Calculated properties

DFT-PBEsol run on orthorhombic NbPt2 (space group Immm), (110) slab, 9.1 Å thick film finished: surface formation energy = 2.2 J m-2
MACE-MPA-0 (machine-learned potential) run on Ta3Nb2VN3 (space group Cm) finished: bulk modulus B_0 = 274 GPa
r²SCAN+rVV10 run on cubic TaWCr2 (space group Fm-3m), (110) slab, 4.3 Å thick film finished: work function Φ = 4.6 eV
r²SCAN+rVV10 run on tetragonal CoPtNi3Al3 (space group P4mm) (remark: doubtful: it includes the strain energy of another functional's geometry) finished: formation energy from the elements = -0.5 eV per atom
optPBE-vdW run on monoclinic Ba2HgO2Br2 (space group C2/m), sulfur on the bromine site, 1 in every 8 substituted (remark: doubtful: it includes the strain energy of another functional's geometry) finished: substitution energy = 2.7 eV
r²SCAN+D3(BJ) run on clinohedrite (CaH2ZnSiO5), neutral missing hydrogen atom (site 2 of 2), vs. pure elements, 40 atoms/cell (remark: doubtful: it includes the strain energy of another functional's geometry) finished: formation enthalpy = 3.2 eV
DFT (r2SCAN) run on rhombohedral NaAg2InCl6 (space group R3), cadmium on the indium site, Cd doping level: 14.3% finished: total spin moment per cell = 1 μB, maximum spin magnetic moment on a single atom = 0.103 μB
DFT (r2SCAN) run on CaCu2Si (space group P63/mmc) (remark: doubtful) finished: N(E) within ~0.4 eV of E_F = 0.310 states/eV per atom
DFT (r2SCAN) run on rhombohedral Ba3SrPt3 (space group R-3) finished: N(E) within ~0.4 eV of E_F = 0.490 states/eV per atom
optB88-vdW run on rhombohedral TaS2 (space group R-3m), antimony on the tantalum site, 1 in every 8 substituted (remark: doubtful: it includes the strain energy of another functional's geometry) finished: substitution energy = 3.5 eV
DFT (r2SCAN) run on hexagonal VNiP (space group P-62m), iron on the nickel site, 1 in every 9 substituted finished: cell parameter a = 5.802 angstrom, lattice parameter c = 3.522 angstrom, average bond length at the dopant site (12 nearest neighbors) = 2.518 angstrom, change in cell volume per atom = -0.233 %
DFT-PBEsol run on Rb2LiRhH6 (space group P-3m1) finished: shear modulus (VRH average) = 10.09 GPa, E_VRH = 25.15 GPa, elastic modulus C11 = 36.77 GPa, elastic modulus C12 = 11.91 GPa, elastic modulus C13 = -2.15 GPa